bare α-Al₂O₃(0001) treated so that O is replaced by 2 F (5.1 per nm²), recoil ejection of AlF from the surface, outward-normal kick to the whole AlF group incl. shared ligands, 2 Al-O, 2 Al-F and 1 F-Al bonds to the surface, Al 1.70 Å below the highest atom, 1.37 nm² cell, 0 K by RPBE on r2SCAN geometries (remark: not checked against measurements) => unrelaxed binding energy of AlF (cost of removal as a neutral unit, all atoms fixed) 10.75 eV
O vacancy near the interface of amorphous HfO₂ on monolayer WS₂, within a-HfO₂, 6.1 Å beyond interface 2, first shell of 3 Hf by HSE06+D3(BJ) (remark: one site in one model; shallow levels aren't counted; a nearby site is lower; a lower state of another sort isn't counted; a lower structure may be missing) => stable charge state across the band gap of monolayer WS₂ 2 e
an O vacancy with added S near the interface of amorphous HfO2 on amorphous In2O3, 2.4 Å into the amorphous In2O3 from interface 1 by r²SCAN (remark: one site in one model; a metastable level in HSE06; the glass itself may hold the carrier; includes a wider rearrangement of the stack; the same calculation in HSE06 missed its lab check) => (+3/+2) charge transition level above the a-In₂O₃ VBM 0.73 eV
TiAl (P4/mmm), L10 structure, under a constant hydrostatic tension of 2 GPa, in tension along [001], other stresses relaxed, stress and strain counted from the hydrostatic state by r²SCAN (remark: past the first instability in r2SCAN) => ε_trans (⊥ load, ⊥ [100]) at ε_axial = +35% -5.1 %, ε_trans (⊥ load, ⊥ [100]) at ε_axial = +37.5% -5.2 %, ε_trans (⊥ load, ⊥ [100]) at ε_axial = +40% -5.3 %, ε_trans (⊥ load, ⊥ [100]) at ε_axial = +42.5% -5.4 %
O diffusion along the metastable form of the coincidence interface of Mo(110) with two sheets of graphene, coincidence lattice of 16:22 surface meshes, azimuthal rotation 6.2°, graphene strained by -0.1% and -2.6% by rev-vdW-DF2 (remark: the same calculation in r2SCAN missed its lab check; an idealized interface; some host atoms leave their sites in the lowest form; the clean interface may be only metastable) => interstitial O migration energy along [1̄11] 1.77 eV, interstitial O migration energy along [11̄2] 1.77 eV
Nb4N3 (I4/mmm), B trapped at a vacancy of N, the lowest of the inequivalent N sites, B next to 6 Nb, including the vacancy's formation, B taken from B2H6 with release of H2, removed N referred to the pure element by r²SCAN (remark: not checked against measurements; a site further from the vacancy may bind it more) => solution energy E_sol excluding zero-point energy 1.85 eV, dissolution energy including zero-point vibrational energy 1.54 eV
amorphous In-Ga-Zn-O (In:Ga:Zn = 2:1:2), O atom (bonded to 1 Ga and 2 Zn; 3.50 Å from the defect) at an O vacancy (charge +2; the missing O was bonded to 2 In and 1 Zn; nearest metals In at 2.2 Å, In at 2.3 Å, Zn at 2.5 Å, Zn at 2.9 Å and Ga at 3.5 Å) by LAK on r2SCAN geometries (remark: such values missed their lab check; a learned potential made the glass) => ¹⁷O QCC (C_Q) 3.80 MHz
polar Pca2₁ Hf₀.₇₅Zr₀.₂₅O₂ containing Ga on 6.25% of cation sites together with compensating O-site vacancies on 1.56% of O sites, zero stress, single Hf₂₃Zr₇Ga₂O₆₃ SQS, lowest-energy unconstrained switching path found, 32 f.u. reversed by HSE06 on r2SCAN+rVV10 geometries (remark: not checked against measurements; the saddle is unconfirmed) => polarisation switching barrier 28.6 meV per formula unit
zinc-blende CdTe (F-43m), vacancy of Te next to interstitial H, charge +1, atom: Te with 4 Cd at 2.76 to 2.87 Å, 4.7 Å from the defect by HSE06 ΔSCF on r2SCAN geometries (remark: such values missed their lab check, which had only other elements) => binding-energy shift of the Te 3d photoemission peak from its position in the defect-free material 0.38 eV
Si(100)-(2×1), with one Cl on each dimer atom, C atom (in C4H11O3P; bonded to 2 H, C and P) of reacted BuPO3H2 (bonded to the surface, from which Cl came loose), coverage 0.42 per nm² by HSE06 ΔSCF on r2SCAN+rVV10 geometries (remark: its lab check passed, but had no case like this; other products may be lower) => EB(C 1s) (adsorbate-free surface E_vac = 0, calibrated to one experimental line) 291.21 eV
TiN(111)/m-HfO₂(001)/TiN(111) stack, O atom (bonded to 3 Hf at 2.01 to 2.12 Å; 2.4 Å from the defect's centre; 3.2 Å into the monoclinic HfO2(001) from the electrode's outer plane) at interstitial H (0.9 Å outside the electrode's outer plane) in a stack by PBEsol ΔSCF on r2SCAN geometries (remark: atoms' shifts narrowly missed their lab check; one small model of the interface; the oxide's binding energies are probably too high) => O 1s CEBE (zero at EF, scale calibrated to one measured line) 531.37 eV
non-crystalline In-Ga oxide of metal composition In:Ga = 1:2, O atom (bonded to 1 In and 2 Ga; 2.97 Å from the defect) at an O vacancy (charge +2; the missing O was bonded to 2 In and 1 Ga; nearest metals Ga at 2.1 Å, In at 2.2 Å, In at 2.4 Å, Ga at 2.9 Å and Ga at 3.4 Å) by r²SCAN (remark: such values missed their lab check; a learned potential made the glass) => ¹⁷O QCC (C_Q) 6.01 MHz, asymmetry parameter of the nuclear quadrupole interaction 0.24
beta-Si₃N₄, silicon-site hafnium neighboring a silicon antisite on the nitrogen site, charge 0, spin 1/2, on the N site with 3 Si at a mean 1.74 Å, about C1 symmetry, nucleus: Si with 1 N at 2.03 Å and 2 Si at 2.34 to 2.35 Å, part of the defect and with the most spin by HSE06 => Voronoi spin population of the atom 0.419 electrons, integrated s spin density inside the atomic PAW sphere 0.014 electrons, Np↑ − Np↓ in the atom's PAW sphere 0.162 electrons, d-projected spin magnetization within the atom's PAW sphere 0.003 electrons
added fluorine atom in amorphous Ta₇₅Si₂₅, zero-point energy omitted, average of the model structures by PBEsol on rescaled r2SCAN geometries (remark: not checked against measurements; a most stable site has a host atom moved to another place, and a lower one may have been missed; a learned potential made the glass) => energy change per atom on dissolving from F₂ gas into the most stable site -2.20 eV
non-crystalline Ga-Zn oxide of metal composition Ga:Zn = 1:1, Zn atom (bonded to 4 O; 3.81 Å from the defect) at an O vacancy holding one H (charge -1; as H on metal; the missing O was bonded to 1 Ga and 2 Zn; nearest metals Zn at 1.5 Å, Zn at 2.1 Å, Ga at 2.7 Å, Ga at 2.9 Å and Ga at 3.4 Å) by r²SCAN (remark: such values missed their lab check; a learned potential made the glass; metals trap two of the electrons) => C_Q(⁶⁷Zn) 33.8 MHz, asymmetry parameter of the nuclear quadrupole interaction 0.38
aqueous [Pb(C3H4N2)2(H2O)4]²⁺, distorted pentagonal pyramidal, singlet, ligand bound by 2 ring N, protonated at ring N ×2; ligand, in any protonation state: pyrazole by ωB97M-V/SMD//B3LYP-D4 with no outer waters => HOMO level -9.629 eV, E_LUMO (possibly a diffuse state) 0.494 eV, solvation free energy (continuum model) -766.7 kJ/mol, dipole moment relative to the centre of mass 7.11 D
gaseous Sn(dmae)2, name: bis(2-dimethylaminoethoxo)tin by G0W0@ωB97X-D3(BJ)//ωB97X-D3(BJ) (remark: not checked against measurements) => binding energy of occupied level 20, counted from the highest, with levels of like energy grouped 28.5 eV, binding energy of occupied level 21, counted from the highest, with levels of like energy grouped 29.1 eV, binding energy of occupied level 22, counted from the highest, with levels of like energy grouped 29.4 eV
an extra Cl atom in amorphous Ta50Si20N30, mean over cells, without zero-point energy by RPBE on rescaled r2SCAN geometries (remark: not checked against measurements; a lower path may have been missed; the chain of hops may not join up in DFT; for H in metallic glasses such barriers are mostly above the measured ones; a learned potential made the glass) => activation energy for permeation per atom relative to Cl₂ gas 4.10 eV
am-SiO₂ with a surface OH concentration of 4.1 per nm², C atom (in a molecule with no bond to the surface; bonded to H, 2 C and Ru; one of 5 alike) of intact adsorbed (2,4-dimethylpentadienyl)(ethylcyclopentadienyl)ruthenium, adsorption density 0.69 nm⁻² by HSE06 ΔSCF on r2SCAN+rVV10 geometries (remark: not checked against measurements; one small patch, and a learned potential made the glass; the surface is metastable, as it has a lower form) => core-level C 1s binding-energy shift (relative to C bonded to H, 2 C and Ru in gaseous Ru(EtCp)(dmpd), a mean over 5 such atoms) 0.01 eV
diamond(100)-(2×1):H, one H per dimer carbon atom, etch step (*C)2(*CH)CH + HCl(g) → (*C)2(*CH)CCl + H2(g) (HCl replacing H), 1.01 nm² supercell by r2SCAN+rVV10 (remark: not checked against measurements) => energy of adsorption before reaction (negative = favourable) -0.15 eV, energy of reaction for infinitely separated reactants and products 0.57 eV, energy change on forming the adsorbed products from the separated reactants 0.53 eV, desorption energy of the gas-phase product 0.05 eV
SnF₄(001) slab, reaction Sn(NMe3)* + NMe3(g) → Sn(NMe3)2* at a top Sn atom (originally bonded to 6 F), surface unit cell of 1.65 nm² by HSE06-D3(BJ)//r2SCAN+rVV10 (remark: not checked against measurements; a state may be metastable) => ligand-uptake reaction energy 0.32 eV
Ge dangling bond (backed by three Si) with added Cl near the interface of SiO2 on relaxed Si0.75Ge0.25(001), Si₀.₇₅Ge₀.₂₅ side of interface 2, d = 0.6 Å by HISS (remark: one site in one model; the site was built around H, so may be tight; a lower structure may be missing; not checked against measurements) => ΔE(passivation) with Cl₂ molecules as the source or sink of atoms, for εF at midgap in Si₀.₇₅Ge₀.₂₅ (negative values exothermic) -1.93 eV, defect passivation reaction energy from HCl evolving 1/2 H₂, exothermic negative, EF at midgap of Si₀.₇₅Ge₀.₂₅ -0.91 eV
planar-constrained hexagonal h-GaN with 16.7% of the cations replaced by Mg and 16.7% by Sn, no applied stress, one SQS realization with cell contents Ga₃₂Mg₈Sn₈N₄₈ by r2SCAN+rVV10 (remark: not checked against measurements) => relative energy with respect to the wurtzite phase 344.2 meV per formula unit
aminated (001) surface of monoclinic HfO₂ with 3.8 bridging NH₂ and 3.8 bridging OH groups per nm², surface N atom (bonded to 2 H and Hf, and to Hf of the adsorbate; donating an H bond to O; 0.6 Å above the adsorbate-free surface's top heavy atom) beside reacted Hf(NMe2)4 (turned into C8H25HfN4 (with H from the slab, on N and O)), adsorption density 0.95 nm⁻² by HSE06 ΔSCF on r2SCAN+rVV10 geometries (remark: its lab check passed, but had no case like this; the surface is metastable, as it has a lower form; other products may be lower) => EB(N 1s) (adsorbate-free surface E_vac = 0, calibrated to one experimental line) 402.17 eV